Calculated properties

## (101) surface of α-cristobalite SiO2 with a single-silanol density of 4.9 nm⁻², Hf atom (in C8H21HfN2S; bonded to 2 N and S, and to 2 O of the surface) of the adsorbed product of the step O-Hf(NEt2)3* + H2S → O-Hf(NEt2)2(SH)* + HNEt2 (earlier: Hf(NEt2)4 binds at O-H and loses NEt2 as HNEt2), θ = 0.61 nm⁻²
r²SCAN+rVV10 results
remark: the product may have lower forms
shortest bond length Hf-N: 2.01 Å
longest bond length Hf-N: 2.03 Å
bond length Hf-S: 2.51 Å
shortest bond length Hf-O (to the surface): 1.98 Å
longest bond length Hf-O (to the surface): 2.47 Å
height above the adsorbate-free surface's top heavy atom: 1.4 Å

## clean (001) face of TiSi2 in the C54 structure, Hf atom (bonded to 4 N, and to 2 Si of the surface) of intact adsorbed Hf(NEtMe)4, θ = 0.64 nm⁻²
r²SCAN+rVV10 results
remark: the thin slab distorts; the surface is metastable, as it has a lower form
shortest bond length Hf-N: 2.05 Å
longest bond length Hf-N: 2.36 Å
shortest bond length Hf-Si (to the surface): 2.88 Å
longest bond length Hf-Si (to the surface): 2.93 Å
height above the adsorbate-free surface's top heavy atom: 2.6 Å